Q: What does optB88-vdW give for CsIr3Rb2S6 (Cm, No. 8) (remark: doubtful: it includes the strain energy of another functional's geometry)?
A: The ΔHf is -0.84 eV/atom.

Task: estimate the MS2 result for CaCu2Ti (P4/mmm, No. 123) (remark: doubtful: it includes the strain energy of another functional's geometry).
Answer: ΔHf 0.02 eV/atom

Q: What does r2SCAN give for CoNb2Ni5 (C222, No. 21)?
A: The ΔHf is -0.21 eV/atom.

Task: estimate the r2SCAN result for fluorite-type Al2Cu.
Answer: ΔHf -0.21 eV/atom
In experiments on Al2Cu (I4/mcm), the formation enthalpy is -9.75 kcal/mol (298 K).

Q: What does PBEsol give for ordered Cd0.5Zn0.5SiSb1.5P0.5 (P1, No. 1)?
A: The ΔHf is 0.02 eV/atom.

Task: estimate the PET-OMAD-S (machine-learned potential) result for ordered Ti0.75Zr0.25 (Pmm2, No. 25).
Answer: ΔHf 0.05 eV/atom

Q: What does HSE06 give for As5In6Sb (Cm, No. 8)?
A: The ΔHf is -0.19 eV/atom.

Task: estimate the PBEsol result for LuNiZn4 (P-6m2, No. 187).
Answer: ΔHf -0.33 eV/atom

Q: What does PBEsol give for potassium monoxide (K2O) (Pnma, No. 62)?
A: The ΔHf is -1.03 eV/atom.
Measurements on K2O (cubic, Fm-3m) find a formation enthalpy of -363 kJ/mol, or -1.25 eV/atom.

Task: estimate the r2SCAN result for GeHfO8Si2 (Cmmm, No. 65).
Answer: ΔHf -2.75 eV/atom

Q: What does HSE06 give for ordered Cd1.5Zn0.5Au (P4/mmm, No. 123) (remark: doubtful: it includes the strain energy of another functional's geometry)?
A: The ΔHf is -0.12 eV/atom.

Q: What does r2SCAN give for Hf2N6Ti3Zr (C2/m, No. 12)?
A: The ΔHf is -1.89 eV/atom.

Q: What does OFR2 give for Ge2Pd3Ru3Si (Amm2, No. 38)?
A: The ΔHf is -0.24 eV/atom.

Q: What does PBEsol give for In7SnPb (P312)?
A: The ΔHf is 0.00 eV/atom.

Q: What does PBEsol+D3 give for ZnIn3AsTe4 (P1)?
A: The ΔHf is -0.28 eV/atom.

Task: estimate the LAK result for AlGa4InNP5 (Cm, No. 8) (remark: doubtful: it includes the strain energy of another functional's geometry).
Answer: ΔHf -0.52 eV/atom

Q: What does PBEsol give for KSbSr (F-43m, No. 216)?
A: The ΔHf is -0.72 eV/atom.

Q: What does vdW-DF3-opt2 give for ordered ZnS0.25Se0.25Te0.5 (Cm, No. 8)?
A: The ΔHf is -0.54 eV/atom.

Task: estimate the PBEsol result for Hf2SnZn2 (Cmmm, No. 65).
Answer: ΔHf -0.31 eV/atom

Q: What does LDA give for Al4As4BN (R3m, No. 160)?
A: The ΔHf is -0.33 eV/atom.

Task: estimate the rSCAN result for Br4I2K2Te (I4/m, No. 87) (remark: doubtful: it includes the strain energy of another functional's geometry).
Answer: ΔHf -1.16 eV/atom

Task: estimate the r2SCAN result for Fe2GaTa (Fm-3m, No. 225).
Answer: ΔHf -0.14 eV/atom

Task: estimate the r2SCAN+rVV10 result for SnSTe (P-6m2).
Answer: ΔHf -0.06 eV/atom

Task: estimate the PET-MAD-S 1.6 (machine-learned potential) result for NbCu (P4/mmm).
Answer: ΔHf 0.08 eV/atom

Q: What does MACE-MPA-0 (machine-learned potential) give for Au2O5Sc2Se2Sr3 (I4/mmm, No. 139)?
A: The ΔHf is -2.41 eV/atom.

Task: estimate the LDA result for InSSe (P21/c, No. 14) (remark: doubtful: it includes the strain energy of another functional's geometry).
Answer: ΔHf -0.41 eV/atom

Q: What does r2SCAN give for MgScZr (P3m1)?
A: The ΔHf is 0.01 eV/atom.

Q: What does PET-OMAD-S (machine-learned potential) give for BeTe (Fm-3m)?
A: The ΔHf is 0.08 eV/atom.

Q: What does r2SCAN give for ordered ZnSe0.75S0.25 (P-43m, No. 215)?
A: The ΔHf is -0.87 eV/atom.

Task: estimate the PBEsol result for GeHfN2O (Cm, No. 8).
Answer: ΔHf -1.22 eV/atom

Task: estimate the OFR2 result for CuInPtTi (F-43m, No. 216).
Answer: ΔHf -0.50 eV/atom

Q: What does HSE06 give for Se6TaTiZr (P3m1, No. 156) (remark: doubtful: it includes the strain energy of another functional's geometry)?
A: The ΔHf is -1.21 eV/atom.